amorphous (HfO2)0.66(SiO2)0.34 / r2SCAN+rVV10 (remark: a learned potential made the glass; this method failed its lab check; its conductivities tend to be low) / 100 K thermal conductivity by the Allen-Feldman (AF) method 0.337 W/m-K / 150 K thermal conductivity by the Allen-Feldman (AF) method 0.454 W/m-K / 200 K thermal conductivity by the Allen-Feldman (AF) method 0.541 W/m-K / 250 K thermal conductivity by the Allen-Feldman (AF) method 0.606 W/m-K / 400 K thermal conductivity by the Allen-Feldman (AF) method 0.719 W/m-K / 500 K thermal conductivity by the Allen-Feldman (AF) method 0.758 W/m-K
amorphous (Al2O3)0.39(SiO2)0.412(Li2O)0.081(SrO)0.118 / r2SCAN+rVV10 (remark: a learned potential made the glass; this method failed its lab check; its conductivities tend to be low) / 100 K thermal conductivity by the Allen-Feldman (AF) method 0.458 W/m-K / 150 K thermal conductivity by the Allen-Feldman (AF) method 0.674 W/m-K / 200 K thermal conductivity by the Allen-Feldman (AF) method 0.830 W/m-K / 250 K thermal conductivity by the Allen-Feldman (AF) method 0.943 W/m-K / 400 K thermal conductivity by the Allen-Feldman (AF) method 1.13 W/m-K / 500 K thermal conductivity by the Allen-Feldman (AF) method 1.20 W/m-K
amorphous Ge23P7Se39S31 (at.%) / r2SCAN+rVV10 (remark: a learned potential made the glass; this method failed its lab check; its conductivities tend to be low) / 100 K thermal conductivity by the Allen-Feldman (AF) method 0.125 W/m-K / 150 K thermal conductivity by the Allen-Feldman (AF) method 0.135 W/m-K / 200 K thermal conductivity by the Allen-Feldman (AF) method 0.140 W/m-K / 250 K thermal conductivity by the Allen-Feldman (AF) method 0.142 W/m-K / 400 K thermal conductivity by the Allen-Feldman (AF) method 0.146 W/m-K / 500 K thermal conductivity by the Allen-Feldman (AF) method 0.146 W/m-K
amorphous Ta95Al5 oxide / r2SCAN+rVV10 (remark: a learned potential made the glass; this method failed its lab check; its conductivities tend to be low) / 100 K thermal conductivity by the Allen-Feldman (AF) method 0.363 W/m-K / 150 K thermal conductivity by the Allen-Feldman (AF) method 0.485 W/m-K / 200 K thermal conductivity by the Allen-Feldman (AF) method 0.571 W/m-K / 250 K thermal conductivity by the Allen-Feldman (AF) method 0.633 W/m-K / 400 K thermal conductivity by the Allen-Feldman (AF) method 0.743 W/m-K / 500 K thermal conductivity by the Allen-Feldman (AF) method 0.780 W/m-K
amorphous (ZnO)0.592(In2O3)0.183(WO3)0.225 / r2SCAN+rVV10 (remark: a learned potential made the glass; this method failed its lab check; its conductivities tend to be low) / 100 K thermal conductivity by the Allen-Feldman (AF) method 0.401 W/m-K / 150 K thermal conductivity by the Allen-Feldman (AF) method 0.509 W/m-K / 200 K thermal conductivity by the Allen-Feldman (AF) method 0.579 W/m-K / 250 K thermal conductivity by the Allen-Feldman (AF) method 0.627 W/m-K / 400 K thermal conductivity by the Allen-Feldman (AF) method 0.702 W/m-K / 500 K thermal conductivity by the Allen-Feldman (AF) method 0.724 W/m-K
amorphous (HfO2)0.667(Lu2O3)0.333 / r2SCAN+rVV10 (remark: a learned potential made the glass; this method failed its lab check; its conductivities tend to be low) / 100 K thermal conductivity by the Allen-Feldman (AF) method 0.391 W/m-K / 150 K thermal conductivity by the Allen-Feldman (AF) method 0.525 W/m-K / 200 K thermal conductivity by the Allen-Feldman (AF) method 0.625 W/m-K / 250 K thermal conductivity by the Allen-Feldman (AF) method 0.697 W/m-K / 400 K thermal conductivity by the Allen-Feldman (AF) method 0.810 W/m-K / 500 K thermal conductivity by the Allen-Feldman (AF) method 0.844 W/m-K
amorphous (SnO2)0.733(SiO2)0.22(Ga2O3)0.047 / r2SCAN+rVV10 (remark: a learned potential made the glass; this method failed its lab check; its conductivities tend to be low) / 600 K thermal conductivity by the Allen-Feldman (AF) method 0.751 W/m-K
amorphous C70Si30 (2.770 g/cc) / r2SCAN+rVV10 (remark: a learned potential made the glass; this method failed its lab check; its conductivities tend to be low) / 100 K thermal conductivity by the Allen-Feldman (AF) method 0.456 W/m-K / 150 K thermal conductivity by the Allen-Feldman (AF) method 0.738 W/m-K / 200 K thermal conductivity by the Allen-Feldman (AF) method 0.949 W/m-K / 250 K thermal conductivity by the Allen-Feldman (AF) method 1.10 W/m-K / 400 K thermal conductivity by the Allen-Feldman (AF) method 1.34 W/m-K / 500 K thermal conductivity by the Allen-Feldman (AF) method 1.42 W/m-K
amorphous As25Te49Se26 (at.%) / r2SCAN+rVV10 (remark: a learned potential made the glass; this method failed its lab check; its conductivities tend to be low) / 600 K thermal conductivity by the Allen-Feldman (AF) method 0.134 W/m-K
amorphous B44Si34C22 (2.098 g/cc) / r2SCAN+rVV10 (remark: a learned potential made the glass; the alloy has partly unmixed; this method failed its lab check; its conductivities tend to be low) / 600 K thermal conductivity by the Allen-Feldman (AF) method 1.04 W/m-K
amorphous Ge36Se14S50 (at.%) / r2SCAN+rVV10 (remark: a learned potential made the glass; this method failed its lab check; its conductivities tend to be low) / 600 K thermal conductivity by the Allen-Feldman (AF) method 0.218 W/m-K
amorphous C58H28Si14 (1.901 g/cc) / r2SCAN+rVV10 (remark: a learned potential made the glass; this method failed its lab check; its conductivities tend to be low) / 100 K thermal conductivity by the Allen-Feldman (AF) method 0.372 W/m-K / 150 K thermal conductivity by the Allen-Feldman (AF) method 0.563 W/m-K / 200 K thermal conductivity by the Allen-Feldman (AF) method 0.712 W/m-K / 250 K thermal conductivity by the Allen-Feldman (AF) method 0.826 W/m-K / 400 K thermal conductivity by the Allen-Feldman (AF) method 1.03 W/m-K / 500 K thermal conductivity by the Allen-Feldman (AF) method 1.11 W/m-K